Task: estimate the B3LYP result for trigonal ordered Si0.5Ge0.5 in P3m1.
Answer: calculated band gap 1.66 eV
Measurements on Si0.5Ge0.5 (alloy, amorphous) find an optical gap of 1.43 eV (film, hydrogenated a-Si,Ge:H, about 50 at.% Ge, magnetron sputtered, Tauc plot).

Task: estimate the DFT-r2SCAN result for t-ZrO2 (+2% uniaxial deformation along [001]).
Answer: energy relative to the unstrained cell 3.729 meV/atom and uniaxial stress, positive in tension 5.139 GPa

Task: estimate the PBEsol+SOC result for GdCo2Ge2 in I4/mmm (remark: not the ground state).
Answer: net moment 1.41 μB per atom

Q: What does N12-SX give for Ge4SeTe3 in P4/mmm?
A: The calculated band gap is 0.36 eV.

Q: What does DFT (LDA) give for cubic La3Sn in Pm-3m?
A: The energy of formation is -0.51 eV per atom.

Task: estimate the SevenNet-l3i5 (machine-learned potential) result for hexagonal Ti6AlSb2 in P-62m (remark: doubtful: it relaxed to a cell whose proportions differ from the given one's by over 8%).
Answer: volume 18.2 Å³ per atom

Q: What does PET-OMAD-S (machine-learned potential) give for orthorhombic In3Ga3As2Sb4 in Pmm2?
A: The elastic Debye temperature is 218.7 K.

Task: estimate the DFT-PBEsol result for Mg7Se6Te in R3m.
Answer: bulk modulus 45 GPa

Task: estimate the DFT-r2SCAN result for rhombohedral MnRhF6 in R-3 (remark: not the ground state).
Answer: density of states within about 0.2 eV of the Fermi level 0.677 states/eV per atom, spin polarisation near the Fermi level 100 % and largest spin moment on one atom 3.593 μB

Q: What does MACE-MPA-0 (machine-learned potential) give for trigonal Sc3C2 in P-3m1 (under an applied pressure of 10 GPa) (remark: doubtful: it relaxed to a cell whose proportions differ from the given one's by over 8%; without LO-TO splitting)?
A: The top optical phonon is 566 cm⁻¹.

Task: estimate the DFT-r2SCAN result for tetragonal NaLiBaSnO4 in I-4.
Answer: mean electron mass 0.43 electron masses

Task: estimate the DFT-PBEsol result for Ag3Si in Pmm2.
Answer: transverse speed of sound in a polycrystal 1.537 km/s and elastic Debye temperature 205.3 K